Simulation summary

We ran a mean-field microkinetic model on r²SCAN+rVV10//rev-vdW-DF2 (worse than guessing on published processes) on thermal ALD of NbSi<sub>2</sub> on its own Si-terminated (10-12) face with Nb(N(CH<sub>3</sub>)<sub>2</sub>)5 in the first half-cycle and SiH<sub>3</sub>Cl in the second (doses: 10 Pa for 2 s then 100 Pa for 10 s, with 5 s purges) (remark: this model missed its lab check; growth from the precursor alone may be false; the model has no sink for the precursor's carbon, so any that stays limits growth; saturation is unsure, as dense layers rebuild the surface; no growth of NbSi2, with solid Si3N4 favoured; that may be false, as this functional puts deposition too far uphill; not yet steady) and found that its net growth per cycle (GPC) of Nb at 100 °C is 0.00 atoms/nm², its net growth per cycle (GPC) of Si at 100 °C is 0.0065 atoms/nm², its net growth per cycle (GPC) of Nb at 200 °C is 0.00 atoms/nm² and its net growth per cycle (GPC) of Si at 200 °C is 0.0051 atoms/nm².
When the reaction Se-Se + HF → Se-F + H-Se of one molecule with one Se-Se bond in GeSe<sub>2</sub> glass (at one 2.36 Å bond picked as typical, with the attacked Se bonded to 1 Se and 1 Ge, and the leaving Se to 1 Ge and 1 Se at an angle of 98° to the bond) is calculated with r²SCAN+rVV10 (remark: a learned potential made the glass; the attacked bond doesn't fully break; a higher saddle may lie on the way), the ZPE correction to the TS energy (relative to the gas-phase molecule and the empty glass) is -0.03 eV.
We ran HSE06 (partly with r²SCAN force constants) + Boltzmann transport (3- and 4-phonon and isotope scattering) on beta-Si3N4 [P63/m] (300 K, relaxation-time approximation) (remark: this method makes the pure crystal's conductivity far too high) and found that its cutoff phonon mean free path for 10% accumulation of κ<sub>lat</sub> is 42 nm, its cutoff phonon mean free path for 50% accumulation of κ<sub>lat</sub> is 260 nm and its cutoff phonon mean free path for 90% accumulation of κ<sub>lat</sub> is 1800 nm.
We ran LC-ωPBE on a Si dangling bond back-bonded to three Si atoms near the HfSiO<sub>4</sub>/Si(001) interface (0.6 Å into the Si from interface 1, the upper (001) face of Si against HfSiO4, total charge 0, reaction: Si• + H2O → Si-OH + H) (remark: one path at one site in one model; the released atom ends up bonded, not free; an end point may not be fully relaxed; the path dips below its start; the reactants have a lower arrangement; not checked against measurements) and found that its ΔE<sub>IS</sub> vs. DB⁰ + H<sub>2</sub>O(g) is 0.02 eV.